{"compound": "ordered PbS0.5Te0.5", "space_group": "#166", "system": "(11-20) in-plane biaxial strain of +0.5%", "method": "DFT-PBEsol", "strain perpendicular to the (11-20) plane [%]": -0.372}
{"compound": "Ru3Ir", "space_group": "#164", "system": "(11-20) in-plane biaxial strain of -2%", "method": "DFT-r2SCAN", "strain perpendicular to the (11-20) plane [%]": 1.426}
{"compound": "Hf2Si3C5", "space_group": "P3m1", "system": "+3% biaxial strain in the (11-20) plane", "method": "DFT-PBEsol", "strain perpendicular to the (11-20) plane [%]": -1.524}
{"compound": "ZrMoN2", "space_group": "#164", "system": "(11-20) in-plane biaxial strain of +3%", "method": "DFT-PBE", "strain perpendicular to the (11-20) plane [%]": -1.938}
{"compound": "TaWCo6", "space_group": "#187", "system": "(11-20) in-plane biaxial strain of -1.2%", "method": "DFT-PBEsol", "remark": "doubtful", "strain perpendicular to the (11-20) plane [%]": 0.992}
{"compound": "wurtzite AlSb", "system": "(11-20) in-plane biaxial strain of +0.5%", "method": "DFT-PBEsol", "strain perpendicular to the (11-20) plane [%]": -0.330}
{"compound": "rhombohedral GeTe", "system": "(11-20) in-plane biaxial strain of +0.8%", "method": "DFT-PBEsol", "strain perpendicular to the (11-20) plane [%]": -0.358}
{"compound": "YLuO3", "space_group": "#155", "system": "(11-20) in-plane biaxial strain of +1%", "method": "DFT-PBE", "strain perpendicular to the (11-20) plane [%]": -0.840}
{"compound": "PdCoOS", "space_group": "#160", "system": "(11-20) in-plane biaxial strain of +1%", "method": "DFT-PBEsol", "strain perpendicular to the (11-20) plane [%]": -1.049}
{"compound": "Zr2TaNbN4", "space_group": "#187", "system": "(11-20) in-plane biaxial strain of +0.75%", "method": "DFT-PBE", "strain perpendicular to the (11-20) plane [%]": -0.459}
{"compound": "V6BiSb", "space_group": "#187", "system": "(11-20) in-plane biaxial strain of +1%", "method": "DFT-PBE", "strain perpendicular to the (11-20) plane [%]": -0.823}
{"compound": "Mg3Zn4O7", "space_group": "#160", "system": "(11-20) in-plane biaxial strain of +2%", "method": "DFT-PBE", "strain perpendicular to the (11-20) plane [%]": -1.549}
{"compound": "ScGaO3", "space_group": "#194", "system": "(11-20) in-plane biaxial strain of -2.4%", "method": "DFT-r2SCAN", "strain perpendicular to the (11-20) plane [%]": 2.519}
{"compound": "MoRe6Co", "space_group": "#187", "system": "(11-20) in-plane biaxial strain of +3%", "method": "DFT-PBEsol", "strain perpendicular to the (11-20) plane [%]": -2.438}
{"compound": "ScInAl2O6", "space_group": "#146", "system": "(11-20) in-plane biaxial strain of -1%", "method": "DFT-PBEsol", "strain perpendicular to the (11-20) plane [%]": 0.702}